Computed values

According to r2SCAN+rVV10, a substrate-free film of 6 cation layers cut parallel to (0001) from a wurtzite-type ZnO crystal (P63mc) (2×2 lateral cell of 36 Å², positive face decorated with OH⁻ and negative face with H⁺, 3 per face per cell) (remark: not checked against measurements; unsure, as the film's gap is nearly or fully closed in r2SCAN+rVV10; includes the effect of the field from its faces' net charge) has an excess energy per surface area (mean of both faces, relative to the crystal and free H2O at 0 K) of 0.904 J/m² and an energy relative to the bulk wurtzite (P63mc) phase and free H2O at 0 K of 169.9 meV per cation.
According to r2SCAN on r2SCAN+rVV10 geometries, a freestanding TiO₂ thin film with (001) surfaces and 2 cation layers derived from the orthorhombic α-PbO₂-type structure (Pbcn) (indices defined for lattice constants 4.5, 5.5, 4.9 Å, nothing adsorbed) (remark: not checked against measurements; the film left that phase as it relaxed, and what it became depends on the search) has an excess energy per surface area (mean of both faces, relative to the crystal) of 0.951 J/m².